Computed values

crystal  symmetry  method  result
Mg3Rh4Bi  #166  DFT-r2SCAN  DOS at EF 0.23 per eV per atom
Na2Co(PO4)F  #176  r2SCAN+U  ΔEf -2.41 eV/atom
TiNbGa2  #38  DFT-r2SCAN  Fermi-level DOS projected onto Ti 3d orbitals (per eV per Ti atom) 1.11; Fermi-level DOS projected onto Nb 4d orbitals (per eV per Nb atom) 0.88; Fermi-level DOS projected onto Ga 4s orbitals (per eV per Ga atom) 0.008; Fermi-level DOS projected onto Ga 4p orbitals (per eV per Ga atom) 0.11
FeCo3Pt  #11  DFT-r2SCAN  computed E_gap with SO coupling 0.00 eV
Pd2PtBi2  #166  DFT-r2SCAN  Re(ε) at 633 nm -13; absorptive part ε2 of the complex permittivity for 633 nm light 19
RaYbAgSe3  #63  r2SCAN+rVV10  Yb-site μ_spin magnitude (incl. SOC) 0.50 Bohr magnetons
Rb2CeNpN4  #10  DFT-r2SCAN  E(VB) − E(VB−1) in the spin channel of the valence-band maximum 0.28 eV
MgScHfS4  #74  DFT-r2SCAN  n(Sc 3d) per atom summed over filled states 1.7; n(Hf 5d) per atom summed over filled states 2.7; n(S 3p) per atom summed over filled states 4.9; mean energy of the filled sulfur 3p states measured from the Fermi level -4.72 eV